Crystal; Symmetry; System; Functional; Remark; E_form [eV]
ordered Hf0.75Ti0.25O2; Fmm2, #42; neutral oxygen monovacancy (4-fold site), pure-element reservoirs, 24-atom supercell; MACE-MPA-0 (machine-learned potential); -; 5.07
GeSi2N4; Cc; neutral N vacancy (site 2 of 4), 28-atom cell, from the pure elements; DFT (r2SCAN); doubtful: it includes the strain energy of another functional's geometry; 3.59